Simulation summary

* Hf(NH2)Cl2* → HfCl2* + NH2* on Hf/N-terminated HfN(100): harmonic transition-state theory on r2SCAN+rVV10//rev-vdW-DF2 (remark: the same calculation in rev-vdW-DF2 missed its lab check on barriers; the program warned about an electronic state) log10 of the backward rate constant in s⁻¹ (300 °C, per site at unit coverages) 8.4
* amorphous In-Ga-O with In:Ga = 1:5, O atom (bonded to 1 In and 3 Ga; 2.71 Å from the defect) at an O vacancy (charge +2; the missing O was bonded to 3 Ga; nearest metals Ga at 2.0 Å, Ga at 2.1 Å, Ga at 2.5 Å, In at 3.0 Å and Ga at 3.3 Å): DFT (r2SCAN) (remark: not checked against measurements; a learned potential made the glass; without the cell's charged background, about 0.2 eV higher per unit of positive charge; with the core hole its sign may differ) initial-state O 1s binding-energy shift (relative to its element's mean in the defect-free film) 0.25 eV, initial-state O 1s binding-energy shift (relative to the same atom without the defect) 0.07 eV
* amorphous InGaZnO4 (cooled at 270 K/ps), O atom (bonded to 2 In and 2 Ga; 3.11 Å from the defect) at an O vacancy (charge +2; the missing O was bonded to 1 In, 1 Ga and 2 Zn; nearest metals Zn at 1.6 Å, In at 2.3 Å, Zn at 2.3 Å, Ga at 2.7 Å and In at 3.4 Å): DFT (r2SCAN) (remark: such values missed their lab check; a learned potential made the glass; the sign means little, as η is near 1) quadrupole coupling C_Q of ¹⁷O 1.83 MHz, field-gradient asymmetry η 0.92
* the aqueous cleavage of the Si-O bond of Si(OH)3-OAs(OH)2 (a cluster model of arsenic-doped oxide) by F⁻, 3 further explicit waters, etchant at 1 mol/L, associative path: ωB97M-V/C-PCM//B3LYP-D4 (remark: this method missed its lab check) Gibbs energy of the reactant complex relative to the separated reactants (25 °C) -4.3 kJ/mol, Gibbs energy of the first transition state relative to the separated reactants (Si-F forms, 25 °C) 29.5 kJ/mol, Gibbs energy of the intermediate relative to the separated reactants (adduct, 25 °C) 8.3 kJ/mol, Gibbs energy of the second transition state relative to the separated reactants (Si-O breaks, 25 °C) 31.7 kJ/mol, Gibbs energy of the product complex relative to the separated reactants (25 °C) 9.4 kJ/mol
* Ni(iPr-amd)2 adsorbed on Al/Ni-terminated NiAl(110), iPr-amd: N,N'-diisopropylacetamidinate: r2SCAN+rVV10//rev-vdW-DF2 (remark: the same calculation in rev-vdW-DF2 missed its lab check) adsorption energy (negative if bound) -2.23 eV, formation energy (against Ni(s), CH4(g), NH3(g) and H2(g)) 14.61 eV
* gas-phase dissociative ionization e⁻ + Nb(NtBu)H3 → Nb(NtBu)H2 + H⁺ + 2 e⁻: PBE0-D3(BJ)//ωB97X-D3(BJ) (remark: not checked against measurements) thermochemical threshold energy at 0 K 16.55 eV
* clean (0001) surface of β-Si3N4, C atom (in C9H24HfN3; bonded to 3 H, C and Hf) of the adsorbed product of the step Hf(NEtMe)4 → Hf(NEtMe)3* + NEtMe*, surface coverage 0.67 nm⁻²: r2SCAN on r2SCAN+rVV10 geometries (remark: the surface is metastable, as it has a lower form; the product may have lower forms) Bader charge of C (ground state) -0.21 e, Bader charge of C (with the core hole, counting its charge) -1.20 e, adsorbate's gain of Bader electrons with the core hole (which overstates the charge transfer) 0.16
* C54 TiSi2 with Si substituted on Ti sites at the (113) twin boundary, one antisite atom per 0.72 nm², with a the shortest axis and c the longest: DFT (r2SCAN) (remark: not checked against measurements; the fracture surfaces are metastable) Rice-Wang change in the work of separation per antisite atom (negative if embrittling) (antisite atom at its most stable site on either fracture surface) -1.73 eV, change in the work of separation per area (antisite atom at its most stable site on either fracture surface) -0.39 J/m², free-surface segregation energy from a substitutional site in bulk TiSi2 (negative if bound) (antisite atom at its most stable site on either fracture surface) -4.08 eV
* polar orthorhombic (Pca21) Hf0.5Zr0.5O2 with Lu on 3.12% of the cation sites and Ta on 3.12% of the cation sites, stress-free, one quasi-random Hf15Zr15LuTaO64 cell: DFT (PBEsol) (remark: not checked against measurements) mean optical permittivity 5.34
* gaseous WO2S⁺, doublet, cation of: dioxosulfidotungsten: ωB97X-D3(BJ) zero-point energy 0.210 eV
* α-tellurium(IV) oxide, substitutional H on the O site (H(O)): DFT (r2SCAN) distance from the H atom to its nearest neighbour, Te (charge +1) 1.69 Å, displacement of the H atom from the lattice site (charge +1) 0.38 Å, distance from the H atom to its nearest neighbour, Te (charge -1) 1.71 Å, displacement of the H atom from the lattice site (charge -1) 1.00 Å
* O at the coincidence interface between Ru(0001) and bcc Ta(110), 1 solute per 0.76 nm², 6:5 surface unit cell match, twist angle 19.5°, Ta strain 0.2% and -1.8%: DFT (r2SCAN) (remark: this method missed its lab check; an idealized interface, with no sites tried inside the Ta; the conductor would break within itself first) Rice-Wang change in the work of separation per solute atom (negative if embrittling) (solute on the Ru fracture surface) 0.52 eV, change in the work of separation per area (solute on the Ru fracture surface) 0.11 J/m²